Calculated properties

Within DFT (PBEsol), a slab cut parallel to the (010) plane of manganese chromium tantalum oxide (MnCr2TaO8) (about 10 Å thick (on the ordered crystal's own axes), with Se for the outermost O) is found to have a magnetic moment of 0.66 μ_B/atom.

nickel antimonide (Ni8Sb) in #139 was studied in r2SCAN meta-GGA, where its magnetic moment equals 0.40 μ_B/atom.

The (1 0 1) surface of hafnium manganese antimonide (Hf5MnSb2) in #140 (7.3 Å film) was studied in r2SCAN meta-GGA (remark: doubtful), where its magnetic moment equals 0.04 μ_B/atom.

The (1 1 0) surface of FeZn2 intermetallic in #139 (5.5 Å film) was studied in DFT-LDA, where its magnetic moment equals 0.81 μ_B/atom.

The (0001) surface of Co in P6/mmm (4.0 Å film) was studied in PBEsol+SOC, where its magnetic moment equals 1.75 μ_B/atom.

The (0001) surface of lanthanum cobalt antimonide (La3Co3Sb) in #176 (6.4 Å film) was studied in HSE06 hybrid DFT, where its magnetic moment equals 0.05 μ_B/atom.

Within DFT (PBEsol), Fe2Co2Ni intermetallic in #107 is found to have a magnetic moment of 1.72 μ_B/atom.

Co2AgCu intermetallic in #160 was studied in HSE06 hybrid DFT, where its magnetic moment equals 0.98 μ_B/atom.

neodymium rhodium silicide (NdRhSi3) in #107 was studied in DFT (PBEsol), where its magnetic moment equals 0.66 μ_B/atom.

Within DFT (PBEsol), the (0 1 0) surface of cobalt gallium germanide (Co6Ga5Ge) in #65 (6.0 Å film) (remark: doubtful) is found to have a magnetic moment of 0.00 μ_B/atom.

Within r2SCAN meta-GGA, NpH2 in Fm-3m (remark: not the ground state; doubtful: the cells may be in different spin or electronic states, so their differences needn't come from the stated change) is found to have a magnetic moment of 1.26 μ_B/atom.

manganese titanium sulfide (MnTi2S4) in #12 was studied in vdW-DF-cx, where its magnetic moment equals 0.48 μ_B/atom.